Calculated properties

RPBE gives Co on Cu's site in θ-CuAl2 in I4/mcm (remark: not checked against measurements) a lowest principal value of the elastic dipole (positive if it expands the crystal) of -3.1 eV, a middle principal value of the elastic dipole (positive if it expands the crystal) of -2.0 eV and a highest principal value of the elastic dipole (positive if it expands the crystal) of -2.0 eV.

r2SCAN on HSE06 geometries gives antisite O on the N sublattice paired with interstitial H in orthorhombic N2OSi2 in Cmc2_1 (charge +1, spin 1/2, about C1 symmetry, nucleus: O with 2 Si at 1.61 to 1.62 Å, 2.42 Å from the atom with the most spin) (remark: this charge is never the stable one) a quadrupole coupling eQVzz/h of ¹⁷O of -5.10 MHz and a net spin on the atom (in its Voronoi cell) of 0.023 electrons.

PBE0-D3(BJ) gives the gas-phase reaction Ti(NMe2)4 + H2 → TiH(NMe2)3 + HNMe2 a magnitude of the transition state's imaginary frequency of 990 cm-1, a H-H distance in the transition state (breaking bond) of 0.966 Å, a Ti-N distance in the transition state (breaking bond) of 2.091 Å, a N-H distance in the transition state (forming bond) of 1.389 Å and a Ti-H distance in the transition state (forming bond) of 1.940 Å.

optB88-vdW//rev-vdW-DF2 gives CNH2 adsorbed on the Al/Rh termination of RhAl(110) (remark: the same calculation in rev-vdW-DF2 missed its lab check) a formation energy (against CH4(g), NH3(g) and H2(g)) of 1.52 eV.

DD-r2SCAN gives an Al atom occupying a Si lattice site in alpha-quartz O2Si in P3_221 (μ_tot(q = 0) = 1 μB, μ_tot(q = -1) = 0 μB) (remark: such values missed their lab check) a relaxation energy (charge 0, from the geometry of charge -1) of 1.48 eV, a Huang Rhys factor (charge 0, from the geometry of charge -1) of 29, an effective phonon energy (charge 0, along the 0/-1 configuration coordinate) of 44 meV, a relaxation energy (charge -1, from the geometry of charge 0) of 1.82 eV, a Huang Rhys factor (charge -1, from the geometry of charge 0) of 30 and an effective phonon energy (charge -1, along the 0/-1 configuration coordinate) of 55 meV.

ωB97X-D3(BJ) predicts that gaseous Sn(OH)(Me-amd)⁺ (doublet, cation of: (N,N'-dimethylacetamidinato)(hydroxo)tin) has a zero-point energy of 3.898 eV.

r2SCAN+rVV10 gives a slab model of the orthorhombic Pca21 HfO2 (101) surface (free-standing, 8 cation layers) (polar axis along c, 4 H2O adsorbed on each surface per 36 Å² cell) (remark: not checked against measurements) an energy of the crystal that it was cut from relative to the bulk monoclinic (P21/c) phase of 44.8 meV per cation.

harmonic transition-state theory on optB88-vdW//rev-vdW-DF2 gives SiOC(CH3)(CHC(CH3)(O))* → acac* + Si* on the Ir(111) surface (acac: acetylacetonate) (remark: the same calculation in rev-vdW-DF2 missed its lab check on barriers) a log10 of the forward rate constant in s⁻¹ (200 °C) of 6.5, a log10 of the forward rate constant in s⁻¹ (300 °C) of 7.6, a log10 of the forward rate constant in s⁻¹ (400 °C) of 8.4 and a log10 of the backward rate constant in s⁻¹ (300 °C, per site at unit coverages) of 10.0.

transition-state theory on optB88-vdW//r2SCAN+rVV10 predicts that the reaction Hf(NMe2)4 → C8H23HfN4* + H* (by C-H scission; Hf(NMe2)4 = tetrakis(dimethylamido)hafnium) at a full inhibitor layer of p-toluidine (bound by toluidine → C7H8N* + ½ H2; 2.0 per nm²), less one molecule per cell, on pristine W(110) (1.48 nm² slab cell, gas phase at 10 Pa) (remark: not checked against measurements; with estimated vibrations) has a Arrhenius activation energy of the reaction from the adsorbed state (250 °C) of 0.41 eV, a log10 of the rate constant of the reaction from the adsorbed state in s⁻¹ (250 °C) of 9.1, a log10 of the reverse rate constant in s⁻¹ (250 °C) of -0.3 and a log10 of the reaction probability per collision (250 °C) of -5.5.

RPBE//r2SCAN+rVV10 predicts that the reaction Zn(PMe3)* + PMe3(g) → Zn(PMe3)2* at a top Zn atom (originally bonded to 4 F and 1 O) on fluorinated w-ZnO(10-10) (11.9 F/nm²) (lateral cell area of 1.34 nm²) (remark: not checked against measurements; a state may be metastable; the surface is metastable, as it has a lower form) has a reaction energy of the ligand's uptake of -1.19 eV.

HSE06 ΔSCF on r2SCAN geometries gives a N vacancy defect paired with interstitial H in wurtzite AlN (charge 0, atom: N with 4 Al at 1.89 to 1.92 Å, 3.0 Å from the defect) (remark: such values missed their lab check) a core-level N 1s binding-energy shift (relative to the perfect crystal) of 0.04 eV.

PBE0-D4//rev-vdW-DF2 gives bulk solid Si2I6 (molecular crystal, space group R-3, Z = 1 in the primitive cell) (remark: the same calculation in rev-vdW-DF2 missed its lab check on differences between like compounds) a static sublimation energy (no vibrations) of 132.2 kJ/mol, a sublimation enthalpy at 298 K of 127.3 kJ/mol and a D4 dispersion part of the static sublimation energy of 141.7 kJ/mol.

HSE06 gives interstitial hydrogen near the interface between amorphous Hf0.5Zr0.5O2 and the underlying amorphous SiO2 (within amorphous Hf0.5Zr0.5O2, 4.5 Å off interface 1, attached to 1 O in charge state q = +2, to 1 Hf and 1 Zr in charge state q = -2) (remark: one site in one model; the glass itself may hold the carrier; this method missed its lab check; includes rebonding) a vertical level above valence band of amorphous Hf0.5Zr0.5O2 (charge +2 to +1) of 1.83 eV, a relaxation energy after the vertical transition (charge +2 to +1) of 1.58 eV and a mass-weighted displacement ΔQ between the charge states (+2/+1) of 6.3 amu^½ Å.

PBEsol ΔSCF on r2SCAN+rVV10 geometries gives a Si atom (bonded to 3 N, and to Ni of the surface) of intact adsorbed SiH(NMe2)3 on bare NiSi(010), in the setting Pnma, whose b is the shortest axis (coverage 0.89 per nm²) (remark: its lab check passed, but had no case like this; the thin slab distorts; the surface is metastable, as it has a lower form; at best metastable, as a reacted form is lower) a core-level Si 2p3/2 binding energy (from the Fermi level, calibrated to one measured line) of 101.41 eV and a core-level Si 2p3/2 binding-energy shift (relative to the substrate's own line) of 1.64 eV.

rev-vdW-DF2 with HSE06 band edges gives a Ru atom occupying an Y lattice site in rhombohedral FOY in R-3m (Δμ_i = 0 for all elements, relative to the elemental phases) (remark: not checked against measurements) a formation energy with Fermi level in mid gap of 10.25 eV and a most stable charge with Fermi level in mid gap of 0.00 e.

binary-encounter-Bethe (BEB) theory on Hartree-Fock orbitals with an ωB97M-V threshold predicts that gaseous TiCpMe2 (name: (cyclopentadienyl)dimethyltitanium) (remark: not checked against measurements; Hartree-Fock's electronic state may differ from DFT's) has a total electron-impact ionization cross section at 8 eV of 0.322 Å², a total electron-impact ionization cross section at 10 eV of 1.04 Å², a total electron-impact ionization cross section at 12 eV of 2.35 Å², a total electron-impact ionization cross section at 15 eV of 4.43 Å², a total electron-impact ionization cross section at 20 eV of 8.96 Å² and a total electron-impact ionization cross section at 30 eV of 15.3 Å².

HSE06 gives a carbon divacancy in 4H-CSi in P6_3mc (most stable geometry for each charge state) (remark: not checked against measurements) a change in formation energy at a hydrostatic volume change of -1.5% (charge +2, Fermi level at the valence band top) of -56 meV, a change in formation energy at a hydrostatic volume change of +1.5% (charge +2, Fermi level at the valence band top) of 34 meV, a change in formation energy at -2% biaxial strain in the (001) plane (charge +2, Fermi level at the valence band top) of -604 meV, a change in formation energy at +2% biaxial strain in the (001) plane (charge +2, Fermi level at the valence band top) of 625 meV, a change in formation energy at -1% strain under uniaxial stress along [100] in the most favourable orientation (charge +2, Fermi level at the valence band top) of -31 meV and a change in formation energy at +1% strain under uniaxial stress along [100] in the most favourable orientation (charge +2, Fermi level at the valence band top) of 119 meV.

r²SCAN gives Si3Ge (P-4m2) with Sn on 1.56% of the Ge sites (1.9×10²⁰ cm⁻³) (ordered alloy, periodic array of neutral dopants, at the undoped r2SCAN lattice, no spin-orbit coupling) (remark: not checked against measurements) a number of free carriers per dopant in the host's bands of 0.00.

transition-state theory on RPBE with PBEsol's prefactor predicts that a single W adatom on Sn-substituted Ru(0001) (Sn in 1/4 of the top layer) (remark: not checked against measurements; the added element's arrangement is assumed; the prefactor is assumed, and may be tenfold off) has a rate per path of exchange with a surface atom (25 °C) of 4.4e-19 s⁻¹, a rate per path of exchange with a surface atom (100 °C) of 6.9e-13 s⁻¹, a rate per path of exchange with a surface atom (250 °C) of 7.9e-06 s⁻¹ and a rate per path of exchange with a surface atom (400 °C) of 0.064 s⁻¹.

r²SCAN predicts that an O atom (bonded to 2 In and 1 Zn; 3.89 Å from the defect) at an O vacancy holding two H (charge +2; as one H on metal and a hydroxyl; the missing O was bonded to 2 Ga and 1 Zn; nearest metals Ga at 1.8 Å, Zn at 2.0 Å, Ga at 2.7 Å, Zn at 3.1 Å and Zn at 3.6 Å) in reduced-density amorphous InGaZnO4 (ρ = 5.24 g cm⁻³) (remark: such values missed their lab check; a learned potential made the glass) has a quadrupole coupling C_Q of ¹⁷O of 3.75 MHz and a field-gradient asymmetry η of 0.20.

HISS predicts that Al2O3/Al0.25Ga0.75N(0001) interface with a nearby oxygen vacancy (2.9 Å inside the a-Al2O3 layer, measured from interface 2 with the N-face (000-1) of Al0.25Ga0.75N, site bonded to 3 Al atoms, with the Fermi level at the Al0.25Ga0.75N VBM and the O2 molecule as the chemical-potential reference) (remark: one site in one model; includes a wider rearrangement of the stack; a lower structure may be missing; not checked against measurements) has a formation energy (charge +2) of 1.42 eV.

harmonic transition-state theory on rev-vdW-DF2 predicts that the decomposition of chemisorbed or physisorbed CH3CHCH2 to surface-bound CH3CHCH and H on Al/Co-terminated CoAl(110) (remark: this method missed its lab check on barriers) has a log10 of the forward rate constant in s⁻¹ (200 °C) of 11.5, a log10 of the forward rate constant in s⁻¹ (300 °C) of 11.9, a log10 of the forward rate constant in s⁻¹ (400 °C) of 12.1, a log10 of the backward rate constant in s⁻¹ (300 °C, per site at unit coverages) of 8.4 and a log10 of the reaction probability per collision from the gas (300 °C) of 0.0.

HSE06 on r2SCAN geometries gives an O atom (bonded to 3 In; 3.71 Å from the defect) at interstitial H (charge -1; as a hydroxyl; nearest metals In at 2.6 Å, In at 2.7 Å, In at 3.0 Å, In at 3.2 Å and In at 3.2 Å) in glassy In2O3 (remark: such values missed their lab check; a learned potential made the glass; it may ionize in a larger cell; metals trap two of the electrons, and in HSE06 such forms are almost never as stable as charge +1; includes a lasting rearrangement of the glass) a quadrupole coupling C_Q of ¹⁷O of 4.90 MHz.

scalar-relativistic MP2 gives an isolated system of one neutral silicon atom and one neutral strontium atom (lowest state found, head-on (180° c.m. scattering), c.m. energies) (remark: not checked against measurements) a distance of closest approach (at 1000 eV) of 0.515 Å and a distance of closest approach (at 3000 eV) of 0.3378 Å.